Computed values

According to a photodiode's simulation (drift-diffusion from r2SCAN+rVV10 and HSE06, with an input set by hand), the lead tin oxide PbSn₇O₁₆ in Fmmm, No. 69 (wavelength: 355, thickness: 2000, diameter: 50, bias: 3, gap: HSE06, bands: semilocal, shift: 0.2) (remark: with an input set by hand) has a photodiode bandwidth of 9.20 GHz, a quantum efficiency at 355 nm of 100 %, a bandwidth-efficiency product of 9.17 GHz and a saturation current density of 732.1 A/cm².
At the a photodiode's simulation (drift-diffusion, with HSE06's gap and AMSET on r2SCAN's bands) level, ordered K₀.₅Na₀.₅InO₂ in R3̄m, No. 166 (wavelength: 248, thickness: 2000, diameter: 50, bias: 3, gap: HSE06, bands: semilocal) shows a photodiode bandwidth of 6.99 GHz, a quantum efficiency at 248 nm of 100 %, a bandwidth-efficiency product of 6.99 GHz and a saturation current density of 407.7 A/cm².
According to a photodiode's simulation (drift-diffusion, with HSE06's gap and AMSET on r2SCAN's bands), Sr2LaAlGe2O9 in P3m1 (wavelength: 248, thickness: 2000, diameter: 50, bias: 3, gap: HSE06, bands: semilocal) has a photodiode bandwidth of 7.30 GHz, a quantum efficiency at 248 nm of 100 %, a bandwidth-efficiency product of 7.30 GHz and a saturation current density of 1036.1 A/cm².
At the a photodiode's simulation (drift-diffusion, with HSE06's gap and AMSET on r2SCAN's bands) level, ordered Mg₀.₅Zn₀.₅Te in I4̄2d, No. 122 (wavelength: 355, thickness: 2000, diameter: 80, bias: 5, gap: HSE06, bands: semilocal) shows a photodiode bandwidth of 10.79 GHz, a quantum efficiency at 355 nm of 100 %, a bandwidth-efficiency product of 10.79 GHz and a saturation current density of 652.8 A/cm².